Relaxed structures from a DFT study of these cases:
- MoF6 adsorbed on chlorinated monoclinic HfO2(-111), with 2.3 terminal Cl and 6.9 bridging Cl per nm²
- the reaction Cl* + MoF6 → F* + MoF5Cl on chlorinated monoclinic HfO2(-111), with 2.3 terminal Cl and 6.9 bridging Cl per nm²

They can include metastable forms and reference structures, such as a clean host or a free molecule. Learned potentials proposed many of the starting structures, and made any amorphous part.

A slab (24 Cl, 6 F, 36 Hf, 1 Mo and 60 O atoms), relaxed in r2SCAN+rVV10 with the first 42 atoms held:
127
Lattice="11.8704 0 0 -4.9449 11.0328 0 0 0 30" pbc="T T F"
Cl 4.512 2.11 6
Cl -1.092 5.788 6.001
Cl 5.172 9.465 6
Cl -0.351 2.509 6.469
Cl 5.913 6.187 6.468
Cl 0.31 9.863 6.469
Cl 7.944 3.608 6.684
Cl 2.34 7.286 6.684
Cl -3.265 10.963 6.684
Cl 7.888 0.628 6.99
Cl 2.283 4.305 6.99
Cl -3.322 7.982 6.99
O 10.39 0.469 8.192
Hf 9.594 2.335 8.177
O 4.785 4.146 8.191
Hf 3.989 6.012 8.177
O -0.821 7.824 8.192
Hf -1.616 9.69 8.177
Hf 3.752 2.41 8.281
Hf -1.853 6.087 8.281
Hf 4.412 9.765 8.281
O 4.139 0.48 8.472
O -1.466 4.158 8.473
O 4.799 7.835 8.473
Hf 6.124 0.074 8.667
Hf 0.519 3.752 8.666
Hf 6.784 7.429 8.666
O 1.78 2.051 8.759
O 8.045 5.728 8.76
O 2.44 9.406 8.759
Hf 0.452 0.42 8.874
Hf 6.717 4.098 8.874
Hf 1.112 7.775 8.874
O 5.896 2.092 9.122
O 0.29 5.77 9.122
O 6.556 9.447 9.122
O -0.585 2.196 9.509
O 5.68 5.873 9.509
O 0.076 9.551 9.509
O 8.383 2.891 9.671
O 2.778 6.569 9.671
O -2.828 10.246 9.671
O 3.759 2.922 10.388
O -1.845 6.598 10.387
O 4.42 10.277 10.389
O 6.625 0.19 10.748
O 1.018 3.868 10.747
O 7.284 7.545 10.747
O 0.229 0.29 10.985
O 6.495 3.966 10.986
O 0.89 7.644 10.985
Hf 5.438 2.033 11.284
Hf -0.166 5.709 11.283
Hf 6.098 9.387 11.283
O 4.193 0.409 11.449
O -1.414 4.086 11.451
O 4.852 7.764 11.451
Hf -0.273 2.315 11.623
Hf 5.992 5.993 11.623
Hf 0.388 9.67 11.623
Hf 8.527 3.476 11.668
Hf 2.922 7.155 11.667
Hf -2.682 10.834 11.665
O 9.672 1.69 11.83
O 4.067 5.369 11.828
O -1.538 9.047 11.828
Hf 8.429 0.061 11.982
Hf 2.824 3.74 11.982
Hf -2.78 7.416 11.979
O 1.754 1.821 12.295
O 8.019 5.496 12.296
O 2.415 9.175 12.296
O 7.238 1.907 12.518
O 1.633 5.587 12.515
O -3.971 9.265 12.512
O 4.496 2.843 12.884
O -1.109 6.519 12.883
O 5.156 10.195 12.885
O -0.125 2.904 13.643
O 6.14 6.581 13.645
O 0.539 10.262 13.642
O -2.362 10.945 13.747
O 8.843 3.584 13.752
O 3.239 7.264 13.751
O 7.977 0 14.148
O 2.369 3.679 14.146
O -3.233 7.357 14.141
Hf 1.547 1.679 14.412
Hf 7.81 5.356 14.412
Hf 2.206 9.031 14.414
O 0.208 0.061 14.501
O 6.473 3.736 14.511
O 0.865 7.414 14.504
Hf 7.731 2.022 14.572
Hf 2.124 5.7 14.572
Hf -3.474 9.38 14.562
O 9.715 1.62 14.816
O 4.11 5.299 14.807
O -1.491 8.979 14.805
Hf 4.499 3.37 14.993
Hf -1.109 7.047 14.99
Hf 5.161 10.722 14.99
O 3.463 1.63 15.116
Hf -1.355 3.443 15.138
O -2.145 5.306 15.114
Hf 4.908 7.12 15.141
O 4.12 8.984 15.125
Hf -0.693 10.8 15.137
Cl 6.653 8.817 16.236
Cl 5.986 1.467 16.268
Cl 0.373 5.146 16.265
Cl 0.315 2.168 16.607
Cl 6.577 5.846 16.61
Cl 0.971 9.522 16.608
Cl 8.59 3.258 16.814
Cl 2.965 6.929 16.799
Cl -2.621 10.614 16.806
Cl 3.785 3.668 17.29
Cl -1.838 7.345 17.284
Cl 4.468 11.014 17.299
F 5.201 8.015 18.786
F 7.081 9.775 19.161
F 7.482 7.283 19.705
Mo 6.243 8.53 20.21
F 4.985 9.77 20.671
F 5.41 7.288 21.261
F 7.288 9.02 21.624

A slab (24 Cl, 6 F, 36 Hf, 1 Mo and 60 O atoms), relaxed in r2SCAN+rVV10 with the first 42 atoms held:
127
Lattice="11.8704 0 0 -4.9449 11.0328 0 0 0 30" pbc="T T F"
Cl 4.512 2.11 6
Cl -1.092 5.788 6.001
Cl 5.172 9.465 6
Cl -0.351 2.509 6.469
Cl 5.913 6.187 6.468
Cl 0.31 9.863 6.469
Cl 7.944 3.608 6.684
Cl 2.34 7.286 6.684
Cl -3.265 10.963 6.684
Cl 7.888 0.628 6.99
Cl 2.283 4.305 6.99
Cl -3.322 7.982 6.99
O 10.39 0.469 8.192
Hf 9.594 2.335 8.177
O 4.785 4.146 8.191
Hf 3.989 6.012 8.177
O -0.821 7.824 8.192
Hf -1.616 9.69 8.177
Hf 3.752 2.41 8.281
Hf -1.853 6.087 8.281
Hf 4.412 9.765 8.281
O 4.139 0.48 8.472
O -1.466 4.158 8.473
O 4.799 7.835 8.473
Hf 6.124 0.074 8.667
Hf 0.519 3.752 8.666
Hf 6.784 7.429 8.666
O 1.78 2.051 8.759
O 8.045 5.728 8.76
O 2.44 9.406 8.759
Hf 0.452 0.42 8.874
Hf 6.717 4.098 8.874
Hf 1.112 7.775 8.874
O 5.896 2.092 9.122
O 0.29 5.77 9.122
O 6.556 9.447 9.122
O -0.585 2.196 9.509
O 5.68 5.873 9.509
O 0.076 9.551 9.509
O 8.383 2.891 9.671
O 2.778 6.569 9.671
O -2.828 10.246 9.671
O 3.759 2.921 10.389
O -1.846 6.599 10.389
O 4.42 10.276 10.387
O 6.624 0.189 10.748
O 1.019 3.868 10.747
O 7.284 7.545 10.747
O 0.23 0.289 10.985
O 6.494 3.967 10.984
O 0.89 7.644 10.986
Hf 5.439 2.032 11.283
Hf -0.167 5.711 11.285
Hf 6.1 9.387 11.283
O -1.413 4.087 11.449
O 4.192 0.41 11.451
O 4.851 7.764 11.451
Hf -0.272 2.316 11.622
Hf 5.992 5.992 11.623
Hf 0.388 9.67 11.623
Hf 8.529 3.479 11.665
Hf 2.923 7.154 11.668
Hf -2.682 10.832 11.667
O 9.673 1.691 11.828
O 4.067 5.368 11.83
O -1.537 9.047 11.828
Hf 8.431 0.061 11.979
Hf 2.823 3.738 11.982
Hf -2.781 7.417 11.981
O 1.755 1.82 12.296
O 8.019 5.499 12.295
O 2.414 9.174 12.296
O 7.24 1.91 12.512
O 1.633 5.585 12.518
O -3.971 9.264 12.514
O 4.496 2.841 12.885
O -1.108 6.521 12.884
O 5.158 10.197 12.882
O -0.121 2.907 13.642
O 6.141 6.582 13.643
O 0.536 10.259 13.645
O 8.848 3.59 13.747
O 3.239 7.262 13.752
O -2.365 10.942 13.751
O 7.978 0.001 14.142
O 2.372 3.677 14.148
O -3.237 7.356 14.145
Hf 1.547 1.676 14.414
Hf 7.814 5.357 14.412
Hf 2.206 9.034 14.413
O 0.205 0.058 14.504
O 6.474 3.738 14.502
O 0.868 7.413 14.511
Hf 7.737 2.025 14.563
Hf 2.127 5.699 14.573
Hf -3.481 9.378 14.572
O 9.719 1.624 14.805
O 4.11 5.298 14.814
O -1.495 8.977 14.806
Hf 4.502 3.367 14.989
Hf -1.105 7.048 14.993
Hf 5.158 10.725 14.99
O 3.461 1.628 15.122
Hf -1.352 3.445 15.136
O -2.141 5.308 15.115
Hf 4.911 7.121 15.138
O 4.121 8.984 15.115
Hf -0.696 10.797 15.14
Cl 5.992 1.463 16.239
Cl 0.38 5.145 16.269
Cl 6.64 8.821 16.265
Cl 0.313 2.167 16.607
Cl 6.578 5.843 16.606
Cl 0.972 9.525 16.611
Cl 8.59 3.26 16.806
Cl 2.986 6.935 16.814
Cl -2.638 10.607 16.798
Cl 3.796 3.66 17.295
Cl -1.822 7.346 17.288
Cl 4.436 11.023 17.284
F 4.532 0.692 18.819
F 6.366 2.512 19.146
F 6.883 0.02 19.587
Mo 5.632 1.206 20.199
F 4.356 2.382 20.766
F -0.034 10.938 21.261
F 6.74 1.697 21.566

A slab (24 Cl, 6 F, 36 Hf, 1 Mo and 60 O atoms), relaxed in r2SCAN+rVV10 with the first 42 atoms held:
127
Lattice="11.8704 0 0 -4.9449 11.0328 0 0 0 30" pbc="T T F"
Cl 4.512 2.11 6
Cl -1.092 5.788 6.001
Cl 5.172 9.465 6
Cl -0.351 2.509 6.469
Cl 5.913 6.187 6.468
Cl 0.31 9.863 6.469
Cl 7.944 3.608 6.684
Cl 2.34 7.286 6.684
Cl -3.265 10.963 6.684
Cl 7.888 0.628 6.99
Cl 2.283 4.305 6.99
Cl -3.322 7.982 6.99
O 10.39 0.469 8.192
Hf 9.594 2.335 8.177
O 4.785 4.146 8.191
Hf 3.989 6.012 8.177
O -0.821 7.824 8.192
Hf -1.616 9.69 8.177
Hf 3.752 2.41 8.281
Hf -1.853 6.087 8.281
Hf 4.412 9.765 8.281
O 4.139 0.48 8.472
O -1.466 4.158 8.473
O 4.799 7.835 8.473
Hf 6.124 0.074 8.667
Hf 0.519 3.752 8.666
Hf 6.784 7.429 8.666
O 1.78 2.051 8.759
O 8.045 5.728 8.76
O 2.44 9.406 8.759
Hf 0.452 0.42 8.874
Hf 6.717 4.098 8.874
Hf 1.112 7.775 8.874
O 5.896 2.092 9.122
O 0.29 5.77 9.122
O 6.556 9.447 9.122
O -0.585 2.196 9.509
O 5.68 5.873 9.509
O 0.076 9.551 9.509
O 8.383 2.891 9.671
O 2.778 6.569 9.671
O -2.828 10.246 9.671
O 3.761 2.922 10.386
O -1.847 6.602 10.388
O 4.421 10.275 10.389
O 6.625 0.19 10.745
O 1.02 3.867 10.745
O 7.283 7.547 10.75
O 0.229 0.289 10.985
O 6.493 3.965 10.987
O 0.89 7.646 10.985
Hf 5.446 2.026 11.276
Hf -0.171 5.713 11.282
Hf 6.101 9.386 11.285
O 4.192 0.409 11.442
O -1.413 4.086 11.448
O 4.851 7.762 11.448
Hf -0.274 2.315 11.624
Hf 5.991 5.992 11.625
Hf 0.385 9.673 11.627
Hf 8.528 3.478 11.668
Hf 2.923 7.156 11.666
Hf -2.682 10.835 11.668
O 9.674 1.689 11.829
O 4.066 5.364 11.831
O -1.538 9.05 11.831
Hf 8.432 0.059 11.981
Hf 2.817 3.735 11.972
Hf -2.782 7.42 11.984
O 1.753 1.821 12.294
O 8.02 5.499 12.294
O 2.41 9.177 12.296
O 7.241 1.904 12.512
O 1.631 5.585 12.509
O -3.966 9.271 12.516
O 4.488 2.817 12.879
O -1.108 6.523 12.881
O 5.154 10.186 12.887
O -0.122 2.907 13.643
O 6.137 6.58 13.643
O 0.53 10.275 13.649
O 8.852 3.585 13.747
O 3.238 7.268 13.749
O -2.354 10.965 13.76
O 7.98 -0.001 14.145
O 2.372 3.676 14.146
O -3.236 7.359 14.146
Hf 1.543 1.682 14.42
Hf 7.815 5.357 14.413
Hf 2.2 9.04 14.412
O 0.206 0.056 14.507
O 6.478 3.734 14.474
O 0.867 7.417 14.505
Hf 7.741 2.02 14.568
Hf 2.12 5.705 14.557
Hf -3.475 9.383 14.577
O 9.724 1.618 14.805
O 4.101 5.291 14.8
O -1.488 8.983 14.798
Hf 4.513 3.362 14.944
Hf -1.106 7.051 14.994
Hf 5.156 10.716 14.997
Hf -1.353 3.443 15.139
O -2.138 5.308 15.11
Hf 4.904 7.113 15.143
O 4.105 8.977 15.14
O 3.432 1.654 15.21
Hf -0.703 10.811 15.155
Cl 5.984 1.467 16.243
Cl 0.385 5.135 16.257
Cl 6.637 8.809 16.256
Cl 0.318 2.162 16.61
Cl 6.576 5.831 16.597
Cl 0.973 9.52 16.609
Cl 8.58 3.258 16.798
Cl 2.985 6.869 16.818
Cl -2.645 10.564 16.804
F 4.177 3.726 16.88
Cl -1.811 7.334 17.286
Cl 4.451 11.029 17.288
F 3.591 1.81 18.365
F 2.336 3.834 18.532
F 5.783 3.185 18.73
F 4.499 5.168 18.928
Mo 4.008 3.412 19.203
F 4.542 2.217 20.503
Cl 3.095 4.301 21.116

A slab (24 Cl, 6 F, 36 Hf, 1 Mo and 60 O atoms), relaxed in r2SCAN+rVV10 with the first 42 atoms held:
127
Lattice="11.8704 0 0 -4.9449 11.0328 0 0 0 30" pbc="T T F"
Cl 4.512 2.11 6
Cl -1.092 5.788 6.001
Cl 5.172 9.465 6
Cl -0.351 2.509 6.469
Cl 5.913 6.187 6.468
Cl 0.31 9.863 6.469
Cl 7.944 3.608 6.684
Cl 2.34 7.286 6.684
Cl -3.265 10.963 6.684
Cl 7.888 0.628 6.99
Cl 2.283 4.305 6.99
Cl -3.322 7.982 6.99
O 10.39 0.469 8.192
Hf 9.594 2.335 8.177
O 4.785 4.146 8.191
Hf 3.989 6.012 8.177
O -0.821 7.824 8.192
Hf -1.616 9.69 8.177
Hf 3.752 2.41 8.281
Hf -1.853 6.087 8.281
Hf 4.412 9.765 8.281
O 4.139 0.48 8.472
O -1.466 4.158 8.473
O 4.799 7.835 8.473
Hf 6.124 0.074 8.667
Hf 0.519 3.752 8.666
Hf 6.784 7.429 8.666
O 1.78 2.051 8.759
O 8.045 5.728 8.76
O 2.44 9.406 8.759
Hf 0.452 0.42 8.874
Hf 6.717 4.098 8.874
Hf 1.112 7.775 8.874
O 5.896 2.092 9.122
O 0.29 5.77 9.122
O 6.556 9.447 9.122
O -0.585 2.196 9.509
O 5.68 5.873 9.509
O 0.076 9.551 9.509
O 8.383 2.891 9.671
O 2.778 6.569 9.671
O -2.828 10.246 9.671
O 3.76 2.922 10.389
O -1.846 6.599 10.388
O 4.42 10.276 10.387
O 6.624 0.19 10.747
O 1.02 3.868 10.747
O 7.284 7.545 10.747
O 0.229 0.29 10.985
O 6.495 3.967 10.985
O 0.89 7.644 10.986
Hf 5.439 2.032 11.283
Hf -0.167 5.71 11.284
Hf 6.099 9.387 11.283
O 4.192 0.409 11.45
O -1.413 4.087 11.45
O 4.851 7.764 11.451
Hf -0.272 2.315 11.623
Hf 5.992 5.993 11.623
Hf 0.387 9.671 11.623
Hf 8.528 3.478 11.666
Hf 2.922 7.154 11.668
Hf -2.683 10.833 11.667
O 9.673 1.692 11.829
O 4.067 5.368 11.83
O -1.538 9.047 11.829
Hf 8.43 0.061 11.98
Hf 2.823 3.738 11.982
Hf -2.781 7.417 11.981
O 1.754 1.82 12.296
O 8.02 5.498 12.295
O 2.414 9.175 12.296
O 7.239 1.91 12.514
O 1.633 5.585 12.518
O -3.972 9.264 12.514
O 4.496 2.84 12.885
O -1.108 6.521 12.884
O 5.156 10.197 12.882
O -0.122 2.907 13.643
O 6.142 6.583 13.642
O 0.535 10.262 13.644
O 8.848 3.589 13.749
O 3.238 7.262 13.751
O -2.365 10.943 13.751
O 7.976 0.001 14.143
O 2.372 3.677 14.148
O -3.235 7.356 14.145
Hf 1.546 1.676 14.414
Hf 7.813 5.356 14.412
Hf 2.206 9.033 14.412
O 0.205 0.059 14.503
O 6.474 3.739 14.502
O 0.868 7.413 14.509
Hf 7.734 2.024 14.566
Hf 2.126 5.699 14.572
Hf -3.481 9.378 14.569
O 9.717 1.624 14.808
O 4.11 5.298 14.812
O -1.495 8.978 14.808
Hf 4.502 3.367 14.99
Hf -1.106 7.048 14.994
Hf 5.158 10.725 14.99
O 3.46 1.628 15.126
Hf -1.353 3.444 15.137
O -2.141 5.308 15.118
Hf 4.911 7.121 15.136
O 4.121 8.984 15.113
Hf -0.693 10.798 15.141
Cl 5.992 1.469 16.251
Cl 0.381 5.145 16.269
Cl 6.64 8.82 16.262
Cl 0.312 2.168 16.607
Cl 6.58 5.845 16.606
Cl 0.975 9.526 16.608
Cl 8.59 3.26 16.81
Cl 2.985 6.937 16.812
Cl -2.646 10.605 16.794
Cl 3.798 3.666 17.294
Cl -1.816 7.349 17.291
Cl 4.439 11.019 17.285
F 4.515 0.626 18.781
F 2.176 1.595 19.372
F -2.127 10.242 20.108
Mo 3.554 0.869 20.33
F 4.296 2.526 20.525
F 4.933 0.133 21.279
F 2.609 1.091 21.877

A slab (24 Cl, 6 F, 36 Hf, 1 Mo and 60 O atoms), relaxed in r2SCAN+rVV10 with the first 42 atoms held:
127
Lattice="11.8704 0 0 -4.9449 11.0328 0 0 0 30" pbc="T T F"
Cl 4.512 2.11 6
Cl -1.092 5.788 6.001
Cl 5.172 9.465 6
Cl -0.351 2.509 6.469
Cl 5.913 6.187 6.468
Cl 0.31 9.863 6.469
Cl 7.944 3.608 6.684
Cl 2.34 7.286 6.684
Cl -3.265 10.963 6.684
Cl 7.888 0.628 6.99
Cl 2.283 4.305 6.99
Cl -3.322 7.982 6.99
O 10.39 0.469 8.192
Hf 9.594 2.335 8.177
O 4.785 4.146 8.191
Hf 3.989 6.012 8.177
O -0.821 7.824 8.192
Hf -1.616 9.69 8.177
Hf 3.752 2.41 8.281
Hf -1.853 6.087 8.281
Hf 4.412 9.765 8.281
O 4.139 0.48 8.472
O -1.466 4.158 8.473
O 4.799 7.835 8.473
Hf 6.124 0.074 8.667
Hf 0.519 3.752 8.666
Hf 6.784 7.429 8.666
O 1.78 2.051 8.759
O 8.045 5.728 8.76
O 2.44 9.406 8.759
Hf 0.452 0.42 8.874
Hf 6.717 4.098 8.874
Hf 1.112 7.775 8.874
O 5.896 2.092 9.122
O 0.29 5.77 9.122
O 6.556 9.447 9.122
O -0.585 2.196 9.509
O 5.68 5.873 9.509
O 0.076 9.551 9.509
O 8.383 2.891 9.671
O 2.778 6.569 9.671
O -2.828 10.246 9.671
O 3.761 2.922 10.386
O -1.848 6.602 10.388
O 4.421 10.274 10.388
O 6.625 0.19 10.745
O 1.02 3.867 10.745
O 7.283 7.547 10.75
O 0.229 0.289 10.985
O 6.493 3.965 10.987
O 0.89 7.646 10.985
Hf 5.445 2.026 11.276
Hf -0.171 5.713 11.282
Hf 6.101 9.386 11.285
O 4.192 0.409 11.443
O -1.413 4.087 11.447
O 4.851 7.762 11.449
Hf -0.274 2.315 11.624
Hf 5.991 5.992 11.626
Hf 0.385 9.673 11.628
Hf 8.528 3.479 11.667
Hf 2.923 7.156 11.666
Hf -2.683 10.835 11.668
O 9.673 1.69 11.829
O 4.066 5.363 11.833
O -1.538 9.05 11.831
Hf 8.432 0.058 11.98
Hf 2.817 3.735 11.972
Hf -2.782 7.42 11.984
O 1.752 1.821 12.295
O 8.02 5.5 12.295
O 2.41 9.177 12.297
O 7.241 1.905 12.51
O 1.631 5.585 12.508
O -3.966 9.272 12.516
O 4.487 2.816 12.88
O -1.11 6.522 12.882
O 5.155 10.188 12.885
O -0.122 2.908 13.643
O 6.135 6.578 13.645
O 0.53 10.274 13.649
O 8.853 3.587 13.747
O 3.238 7.266 13.749
O -2.354 10.965 13.76
O 7.982 -0.001 14.143
O 2.372 3.676 14.146
O -3.237 7.36 14.146
Hf 1.542 1.682 14.42
Hf 7.813 5.357 14.414
Hf 2.2 9.039 14.413
O 0.206 0.057 14.508
O 6.478 3.735 14.473
O 0.865 7.418 14.503
Hf 7.743 2.021 14.564
Hf 2.119 5.705 14.556
Hf -3.475 9.383 14.578
O 9.725 1.619 14.806
O 4.098 5.29 14.81
O -1.489 8.983 14.797
Hf 4.513 3.361 14.946
Hf -1.107 7.052 14.993
Hf 5.156 10.717 14.996
Hf -1.353 3.444 15.14
O -2.141 5.308 15.112
Hf 4.902 7.113 15.144
O 4.108 8.978 15.135
O 3.43 1.654 15.212
Hf -0.704 10.812 15.155
Cl 5.989 1.463 16.231
Cl 0.383 5.138 16.255
Cl 6.636 8.807 16.256
Cl 0.32 2.166 16.612
Cl 6.569 5.828 16.603
Cl 0.969 9.52 16.609
Cl 8.579 3.258 16.798
Cl 2.978 6.883 16.813
Cl -2.647 10.564 16.803
F 4.179 3.709 16.885
Cl -1.813 7.336 17.286
Cl 4.451 11.027 17.287
F 3.752 1.732 18.36
F 2.33 3.968 18.504
F 5.702 3.032 18.77
F 4.343 5.154 18.962
Mo 3.936 3.373 19.205
F 2.742 2.548 20.348
Cl 4.86 3.763 21.269

A slab (24 Cl, 6 F, 36 Hf, 1 Mo and 60 O atoms), relaxed in r2SCAN+rVV10 with the first 42 atoms held:
127
Lattice="11.8704 0 0 -4.9449 11.0328 0 0 0 30" pbc="T T F"
Cl 4.512 2.11 6
Cl -1.092 5.788 6.001
Cl 5.172 9.465 6
Cl -0.351 2.509 6.469
Cl 5.913 6.187 6.468
Cl 0.31 9.863 6.469
Cl 7.944 3.608 6.684
Cl 2.34 7.286 6.684
Cl -3.265 10.963 6.684
Cl 7.888 0.628 6.99
Cl 2.283 4.305 6.99
Cl -3.322 7.982 6.99
O 10.39 0.469 8.192
Hf 9.594 2.335 8.177
O 4.785 4.146 8.191
Hf 3.989 6.012 8.177
O -0.821 7.824 8.192
Hf -1.616 9.69 8.177
Hf 3.752 2.41 8.281
Hf -1.853 6.087 8.281
Hf 4.412 9.765 8.281
O 4.139 0.48 8.472
O -1.466 4.158 8.473
O 4.799 7.835 8.473
Hf 6.124 0.074 8.667
Hf 0.519 3.752 8.666
Hf 6.784 7.429 8.666
O 1.78 2.051 8.759
O 8.045 5.728 8.76
O 2.44 9.406 8.759
Hf 0.452 0.42 8.874
Hf 6.717 4.098 8.874
Hf 1.112 7.775 8.874
O 5.896 2.092 9.122
O 0.29 5.77 9.122
O 6.556 9.447 9.122
O -0.585 2.196 9.509
O 5.68 5.873 9.509
O 0.076 9.551 9.509
O 8.383 2.891 9.671
O 2.778 6.569 9.671
O -2.828 10.246 9.671
O 3.76 2.921 10.388
O -1.846 6.598 10.388
O 4.42 10.277 10.388
O 6.624 0.191 10.747
O 1.019 3.867 10.747
O 7.284 7.545 10.747
O 0.229 0.289 10.985
O 6.495 3.966 10.985
O 0.889 7.644 10.985
Hf 5.439 2.032 11.283
Hf -0.167 5.71 11.284
Hf 6.098 9.388 11.284
O 4.192 0.409 11.45
O -1.413 4.087 11.452
O 4.852 7.764 11.452
Hf -0.273 2.315 11.623
Hf 5.993 5.993 11.622
Hf 0.387 9.67 11.622
Hf 8.528 3.476 11.668
Hf 2.922 7.154 11.667
Hf -2.683 10.832 11.667
O 9.672 1.691 11.829
O 4.067 5.369 11.827
O -1.538 9.046 11.828
Hf 8.429 0.062 11.982
Hf 2.823 3.74 11.98
Hf -2.781 7.416 11.982
O 1.755 1.819 12.296
O 8.021 5.497 12.296
O 2.415 9.175 12.294
O 7.238 1.908 12.518
O 1.633 5.585 12.517
O -3.972 9.263 12.516
O 4.497 2.843 12.883
O -1.109 6.52 12.884
O 5.157 10.199 12.883
O -0.123 2.904 13.643
O 6.145 6.584 13.641
O 0.537 10.262 13.641
O 3.239 7.263 13.75
O 8.844 3.585 13.752
O -2.365 10.94 13.751
O 7.974 0.001 14.147
O 2.37 3.677 14.143
O -3.234 7.356 14.146
Hf 1.547 1.676 14.413
Hf 7.813 5.355 14.412
Hf 2.208 9.032 14.41
O 0.207 0.058 14.507
O 6.473 3.735 14.507
O 0.868 7.411 14.507
Hf 7.731 2.022 14.575
Hf 2.127 5.698 14.572
Hf -3.478 9.377 14.571
O 9.716 1.622 14.809
O 4.113 5.3 14.8
O -1.493 8.978 14.809
Hf 4.499 3.368 14.984
Hf -1.104 7.046 14.992
Hf 5.16 10.724 14.992
O 3.464 1.627 15.116
Hf -1.353 3.443 15.138
O -2.142 5.306 15.116
Hf 4.912 7.12 15.134
O 4.125 8.983 15.11
Hf -0.692 10.797 15.137
Cl 5.979 1.475 16.273
Cl 0.38 5.145 16.266
Cl 6.645 8.821 16.266
Cl 0.314 2.167 16.608
Cl 6.575 5.842 16.606
Cl 0.985 9.526 16.598
Cl 8.59 3.257 16.813
Cl 2.987 6.939 16.809
Cl -2.626 10.614 16.807
Cl 3.747 3.687 17.269
Cl -1.816 7.347 17.289
Cl 4.439 11.018 17.286
F -0.409 10.68 19.179
F 2.82 1.551 19.422
F 5.393 2.046 19.46
Mo 4.248 0.979 20.409
F 5.654 0.374 21.411
F -1.802 10.912 21.362
F 3.967 2.342 21.593

A slab (23 Cl, 1 F, 36 Hf and 60 O atoms), relaxed in r2SCAN+rVV10 with the first 42 atoms held:
120
Lattice="11.8704 0 0 -4.9449 11.0328 0 0 0 30" pbc="T T F"
Cl 4.511 2.11 6
Cl -1.092 5.788 6.001
Cl 5.171 9.465 6
Cl -0.351 2.509 6.469
Cl 5.913 6.187 6.468
Cl 0.31 9.863 6.469
Cl 7.944 3.608 6.684
Cl 2.34 7.286 6.684
Cl -3.265 10.963 6.684
Cl 7.888 0.628 6.99
Cl 2.283 4.305 6.99
Cl -3.322 7.982 6.99
O 10.39 0.469 8.192
Hf 9.594 2.335 8.177
O 4.785 4.146 8.191
Hf 3.989 6.012 8.177
O -0.821 7.824 8.192
Hf -1.616 9.69 8.177
Hf 3.752 2.41 8.281
Hf -1.853 6.087 8.281
Hf 4.413 9.765 8.281
O 4.139 0.48 8.472
O -1.466 4.158 8.473
O 4.799 7.835 8.473
Hf 6.124 0.074 8.667
Hf 0.519 3.752 8.666
Hf 6.784 7.429 8.666
O 1.78 2.051 8.759
O 8.045 5.729 8.76
O 2.44 9.406 8.759
Hf 0.452 0.42 8.874
Hf 6.717 4.098 8.874
Hf 1.112 7.775 8.874
O 5.896 2.092 9.122
O 0.29 5.77 9.121
O 6.556 9.447 9.121
O -0.585 2.196 9.509
O 5.681 5.873 9.509
O 0.076 9.551 9.509
O 8.383 2.891 9.671
O 2.777 6.569 9.671
O -2.828 10.246 9.671
O 3.761 2.921 10.39
O -1.846 6.601 10.384
O 4.419 10.277 10.389
O 6.625 0.191 10.75
O 1.02 3.868 10.747
O 7.284 7.545 10.747
O 0.229 0.29 10.985
O 6.494 3.965 10.986
O 0.89 7.643 10.987
Hf 5.439 2.032 11.286
Hf -0.167 5.708 11.282
Hf 6.098 9.387 11.282
O 4.192 0.409 11.449
O -1.416 4.085 11.442
O 4.851 7.764 11.452
Hf -0.275 2.318 11.622
Hf 5.993 5.993 11.622
Hf 0.388 9.67 11.624
Hf 8.527 3.478 11.667
Hf 2.922 7.152 11.668
Hf -2.682 10.834 11.664
O 9.671 1.692 11.832
O 4.069 5.366 11.83
O -1.538 9.047 11.823
Hf 8.43 0.061 11.984
Hf 2.825 3.738 11.982
Hf -2.776 7.412 11.98
O 1.749 1.825 12.292
O 8.018 5.497 12.295
O 2.417 9.173 12.297
O 7.241 1.912 12.52
O 1.635 5.583 12.517
O -3.97 9.265 12.511
O 4.491 2.829 12.892
O -1.12 6.501 12.873
O 5.161 10.199 12.884
O -0.129 2.917 13.646
O 6.138 6.578 13.644
O 0.542 10.266 13.641
O -2.371 10.957 13.749
O 8.851 3.597 13.757
O 3.244 7.258 13.752
O 7.98 0.002 14.147
O 2.372 3.678 14.15
O -3.242 7.352 14.156
Hf 1.541 1.686 14.406
Hf 7.812 5.357 14.414
Hf 2.207 9.031 14.412
O 0.208 0.062 14.516
O 6.471 3.733 14.519
O 0.874 7.411 14.495
Hf 7.734 2.025 14.574
Hf 2.126 5.701 14.573
Hf -3.482 9.38 14.558
O 9.719 1.627 14.813
O 4.111 5.294 14.819
O -1.5 8.981 14.755
Hf 4.493 3.361 15
Hf -1.103 7.051 14.999
Hf 5.158 10.726 14.992
Hf -1.358 3.451 15.149
Hf 4.911 7.118 15.139
O 4.124 8.982 15.111
Hf -0.704 10.792 15.133
O 3.439 1.623 15.156
O -2.162 5.315 15.173
Cl 5.985 1.448 16.257
Cl 0.378 5.152 16.281
Cl 6.647 8.816 16.259
Cl 0.326 2.163 16.607
Cl 6.591 5.846 16.611
Cl 0.948 9.499 16.603
Cl 8.589 3.232 16.825
Cl 2.987 6.938 16.815
F -1.557 7.364 16.844
Cl -2.591 10.513 16.836
Cl 3.815 3.672 17.303
Cl 4.447 11.008 17.29

A molecule (1 Cl, 5 F and 1 Mo atoms), relaxed in r2SCAN+rVV10:
7
pbc="F F F"
Cl -1.943 1.054 0.258
Mo 0.029 -0.016 -0.004
F 0.887 1.208 1.058
F 0.431 0.988 -1.484
F 1.635 -0.887 -0.217
F -0.292 -1.064 1.465
F -0.748 -1.283 -1.076
